According to r2SCAN, Pca2₁ Hf0.5Zr0.5O2 with 3.12% Sc on cation sites and 1.56% H on anion sites (fully relaxed at zero stress, one Zr16Hf15ScO63H special quasirandom structure, uniform switching path that exchanges the polar and spacer layers) (remark: not checked against measurements) has an energy of the reversed state relative to the start, with the dopants left in place of 9.2 meV per formula unit and a spontaneous polarization (half the charge switched along c) of 51.1 μC/cm².
According to r2SCAN+rVV10, Hf0.5Zr0.5O2 (polar orthorhombic Pca2₁) doped with Ba on 3.12% of the cation sublattice and charge-balanced by vacancies on 1.56% of O sites ((111) thin film, in-plane biaxial strain +1%, one Zr16Hf15BaO63 quasirandom supercell, homogeneous ferroelectric switching along the polar/spacer layer-exchange path) (remark: not checked against measurements) has an energy of the reversed state relative to the start, with the dopants left in place of 23.2 meV per formula unit, a spontaneous polarization (half the charge switched along c) of 47.3 μC/cm² and a spontaneous polarization (normal to the film) of 27.2 μC/cm².
According to r2SCAN+rVV10, HfO2 (polar orthorhombic, No. 29) doped with Sr and Nb on 3.12% and 6.25% of the cation sites respectively (fully relaxed at zero stress, one Hf29Nb2SrO64 special quasirandom structure, uniform switching path that exchanges the polar and spacer layers) (remark: not checked against measurements) has an energy of the reversed state relative to the start, with the dopants left in place of -1.0 meV per formula unit and a spontaneous polarization (half the charge switched along c) of 54.2 μC/cm².
At the PBEsol level, HfO2 in the polar orthorhombic (Pca2₁) phase with anion-site N (3.12%) and compensating vacancies on 1.56% of the O sites ((111)-oriented film under 0% in-plane biaxial strain, Hf32O61N2 cell, homogeneous polarization reversal in which the polar layers become spacers and the spacers become polar) (remark: not checked against measurements) shows an energy of the reversed state relative to the start, with the dopants left in place of 33.6 meV per formula unit and a spontaneous polarization (half the charge switched along c) of 52.1 μC/cm².
At the r2SCAN level, Hf0.5Zr0.5O2 (Pca2₁) doped with Ce at 12.5% of the cation sublattice ((001) film with ε_xx = ε_yy = +2% in the film plane, one Hf14Zr14Ce4O64 SQS supercell, all polar units switched together via the tetragonal phase) (remark: not checked against measurements) shows an energy of the reversed state relative to the start, with the dopants left in place of 2.9 meV per formula unit and a spontaneous polarization (half the charge switched along c) of 38.1 μC/cm².
At the r2SCAN level, wz-AlN:Sr,Hf with 12.5% Sr and 12.5% Hf as percentages of all cation sites (stress-free, single Al36Sr6Hf6N48 special quasirandom structure, collective polarization reversal through the hexagonal-BN-like intermediate) (remark: not checked against measurements) shows an energy of the reversed state relative to the start, with the dopants left in place of -13.9 meV per formula unit and a spontaneous polarization (half the charge switched along c) of 118.0 μC/cm².
At the r2SCAN+rVV10 level, Al-doped polar orthorhombic ZrO2 (Pca2₁) with Al on 6.25% of cation sites, compensating vacancies on 1.56% of O sites, and the dopants filling adjacent cation planes normal to b in turn (zero stress, Zr30Al2O63 supercell, homogeneous polarization switching via the tetragonal phase) (remark: not checked against measurements) shows an energy of the reversed state relative to the start, with the dopants left in place of -3.5 meV per formula unit and a spontaneous polarization (half the charge switched along c) of 37.0 μC/cm².
At the PBEsol level, HfO2 (Pca2₁) doped with Ti at 6.25% of the cation sublattice ((001) film with ε_xx = ε_yy = +1% in the film plane, one Hf30Ti2O64 SQS supercell, all polar units switched together via the tetragonal phase) (remark: not checked against measurements; the tetragonal structure is no minimum here, so the path may pass by others) shows an energy of the reversed state relative to the start, with the dopants left in place of 2.0 meV per formula unit and a spontaneous polarization (half the charge switched along c) of 50.1 μC/cm².
At the r2SCAN level, polar orthorhombic (Pca21) Hf0.75Zr0.25O2 with Ge on 6.25% of the cation sites (stress-free, one quasi-random Hf23Zr7Ge2O64 cell, uniform polarization reversal with the polar and spacer layers swapping roles) (remark: not checked against measurements) shows an energy of the reversed state relative to the start, with the dopants left in place of -1.6 meV per formula unit and a spontaneous polarization (half the charge switched along c) of 41.7 μC/cm².
According to r2SCAN, HfO2 (polar orthorhombic, No. 29) doped with Y and V on 6.25% and 6.25% of the cation sites respectively (fully relaxed at zero stress, one Hf28Y2V2O64 special quasirandom structure, uniform switching path that exchanges the polar and spacer layers) (remark: not checked against measurements) has an energy of the reversed state relative to the start, with the dopants left in place of -0.6 meV per formula unit and a spontaneous polarization (half the charge switched along c) of 41.3 μC/cm².